{"compound": "amorphous SiO2 with 4.1 OH/nm²", "system": "reaction O-H* + Ru(EtCp)2 → O-Ru(EtCp)* + EtCpH (Ru(EtCp)2 = bis(ethylcyclopentadienyl)ruthenium) at a full inhibitor layer of butanoic acid (bound by nPrCOOH + OH* → C4H7O2* + H2O; 3.4 per nm²), less one molecule per cell,, 1.45 nm² supercell", "method": "r2SCAN+rVV10", "remark": "an unconfirmed saddle; one patch of a glass that a learned potential made; the slab has a lower form", "dTS(H–C), reacting atoms [Å]": 1.36, "dTS(Ru–O), reacting atoms [Å]": 2.20, "dTS(O–H), reacting atoms [Å]": 1.24, "smallest of 5 reacting Ru–C interatomic distances at the saddle point [Å]": 2.20, "reacting ruthenium–carbon distance at the transition state, longest of 5 [Å]": 3.03}
{"compound": "elementary step CH3C(O)N* + * → CH2C(O)N* + H* on Cu(111)", "method": "r2SCAN+rVV10//rev-vdW-DF2", "remark": "the same calculation in rev-vdW-DF2 missed its lab check", "transition-state energy relative to the adsorbed reactant [eV]": 1.79}
{"compound": "Si(001)-(2×1)-Cl surface", "system": "neutral C atom on Si's site, 2.36 nm² surface cell", "method": "ωB97M-V//r2SCAN+rVV10", "remark": "r2SCAN+rVV10 missed its lab check", "E_seg(9→6), negative = favourable [eV]": -0.03}
{"compound": "gaseous [AlMe2(OiPr)]2", "system": "name: isopropoxodimethylaluminium dimer", "method": "ωB97M-V//ωB97X-D3(BJ)", "cation energy change on optimisation from the neutral molecule's geometry [eV]": -0.78}
{"compound": "the gas-phase dissociative ionization e⁻ + SeF → Se⁺ + F + 2 e⁻", "method": "ωB97M-V//ωB97X-D3(BJ)", "remark": "not checked against measurements", "minimum energy thermochemically required for the reaction at 0 K [eV]": 13.15}
{"compound": "free-standing HfO2 slab (parent phase: monoclinic P21/c, orientation: (001), cation layers: 6)", "system": "2×1 cell, bare, doped with 2 Y for Hf and 1 O vacancy per 53 Å² cell, dopants in the outermost cation layer", "method": "r2SCAN+rVV10", "remark": "not checked against measurements; the k-mesh can miss a band edge", "ionisation energy I for the face near the dopant sites [eV]": 6.65, "ionization potential on the side away from the dopants [eV]": 7.35, "electron affinity χ on the dopant side [eV]": 2.64, "far-side electron affinity [eV]": 3.34, "computed bandgap (counting any surface states) [eV]": 4.01}
{"compound": "non-crystalline In–Ga–Zn oxide with [In]:[Ga]:[Zn] = 1:1:2", "system": "In atom (with a share of the trapped electrons; neighbours O at 2.13, 2.13 and 2.26 Å; nearest metal Zn at 2.71 Å; 2.75 Å from the defect) at interstitial H (charge -1; as a hydroxyl; nearest metals In at 2.5 Å, In at 2.6 Å, In at 2.8 Å, Zn at 2.8 Å and Ga at 3.0 Å)", "method": "r²SCAN", "remark": "not checked against measurements; a learned potential made the glass; metals trap two of the electrons, and in HSE06 such forms are almost never as stable as charge +1; includes a lasting rearrangement of the glass; without the cell's charged background, about 0.2 eV higher per unit of positive charge; with the core hole its sign may differ", "In 1s XPS binding energy shift (initial-state approximation) referenced to the mean of all In sites in the defect-free film [eV]": 0.04, "initial-state In 1s core-level binding energy shift relative to the same atom in the defect-free structure [eV]": 0.15}
{"compound": "tetragonal PbTiO3", "space_group": "P4mm", "system": "interstitial Cl atom", "method": "DD-RSH-CAM", "remark": "a lower state may be missing; the guest may have taken a host atom's site; a charge may not be stable; this method missed its lab check", "E(3+/+) - E_VBM [eV]": 0.02, "E_CBM - E(3+/+) [eV]": 3.86}
{"compound": "the gas-phase dissociative electron attachment e⁻ + CoF(OH) → Co(OH) + F⁻", "method": "r2SCAN-D4//ωB97X-D3(BJ)", "remark": "not checked against measurements", "minimum energy thermochemically required for the reaction at 0 K [eV]": 2.13}
{"compound": "amorphous gallium zinc oxide with an atomic Ga:Zn ratio of 5:1", "system": "O atom (bonded to 3 Ga; 3.47 Å from the defect) at an O vacancy (charge +2; the missing O was bonded to 4 Ga; nearest metals Ga at 1.9 Å, Ga at 2.1 Å, Ga at 2.2 Å, Ga at 2.4 Å and Ga at 3.6 Å)", "method": "HSE06 on r2SCAN geometries", "remark": "such values missed their lab check; a learned potential made the glass", "C_Q (e²qQ/h) of ¹⁷O [MHz]": 5.62}
{"compound": "gaseous Se(SiH3)2", "system": "name: bis(silyl)selenium", "method": "binary-encounter-Bethe (BEB) theory on Hartree-Fock orbitals with an ωB97M-V threshold", "remark": "not checked against measurements", "electron-impact TICS at 10 eV [Å²]": 0.214, "electron-impact TICS at 12 eV [Å²]": 0.797, "electron-impact TICS at 15 eV [Å²]": 2.59, "electron-impact TICS at 20 eV [Å²]": 5.90, "electron-impact TICS at 30 eV [Å²]": 10.1, "electron-impact TICS at 50 eV [Å²]": 12.7}
{"compound": "wurtzite GaN with In on 33.3% of the cation sites", "system": "(0001) film at -2% biaxial strain, one quasi-random Ga32In16N48 cell, single domain", "method": "LDA", "remark": "not checked against measurements", "piezoelectric stress constant e33 [C/m²]": 0.74, "piezoelectric stress constant e31 [C/m²]": -0.72, "piezoelectric stress constant e15 [C/m²]": -0.48, "thin-film piezoelectric stress constant e31,f (clamped) [C/m²]": -0.93}
{"compound": "cubic SrTiO3", "system": "Ru incorporated on the Sr sublattice", "method": "r²SCAN", "closest ruthenium–oxygen distance, charge state +3 [Å]": 1.93, "ruthenium displacement from the lattice site in the +3 charge state [Å]": 0.98, "closest ruthenium–oxygen distance, charge state +1 [Å]": 1.95, "ruthenium displacement from the lattice site in the +1 charge state [Å]": 1.04, "closest ruthenium–oxygen distance, charge state 0 [Å]": 1.98, "ruthenium displacement from the lattice site in the 0 charge state [Å]": 1.12}
{"compound": "gas-phase reaction Cu(acac)2 → Cu(acac)(CH3) + CH3C(O)CHCO", "system": "acac: acetylacetonate", "method": "optB88-vdW//PBE0-D3(BJ)", "remark": "the same calculation in ωB97M-V missed its lab check on main-group barriers; the saddle lies below the separated products; a bond opens before this saddle, over an unknown barrier", "single-step activation enthalpy at 298 K [kJ/mol]": 182.1}
{"compound": "β-Si3N4", "space_group": "P63/m", "system": "P incorporated on the Si sublattice complexed with C incorporated on the N sublattice, lowest-energy structure taken separately for each charge", "method": "HSE06", "remark": "not checked against measurements", "relaxation volume ΔV_rel of the 0 charge state [Å³]": 0.0, "formation energy sensitivity to equibiaxial tensile strain in the (001) plane for the defect with charge 0, ∂E_form/∂ε [meV/%]": 13, "strain sensitivity of the defect formation energy under [100] uniaxial tensile stress, signed minimum over orientations (q = 0) [meV/%]": -21, "highest slope of formation energy vs. tensile strain among defect orientations, uniaxial stress along [100], charge 0 [meV/%]": 47}
{"compound": "Mo(acac)2* → Mo(CH3C(O)CC(CH3)O)(acac)* + H* on Mo(110)", "system": "acac: acetylacetonate", "method": "harmonic transition-state theory on optB88-vdW//rev-vdW-DF2", "remark": "the same calculation in rev-vdW-DF2 missed its lab check on barriers", "200 °C forward rate constant, log10(k/s⁻¹)": 1.5, "300 °C forward rate constant, log10(k/s⁻¹)": 3.5, "400 °C forward rate constant, log10(k/s⁻¹)": 5.0, "base-10 logarithm of the per-site reverse rate constant in s⁻¹ at 300 °C and unit coverages": -2.0}